According to GGA-PBEsol, monoclinic Cd₂SrWO₆ in C2/m, No. 12 (remark: without LO-TO splitting) has a highest phonon wavenumber at q = 0 (without LO–TO splitting) of 792 1/cm.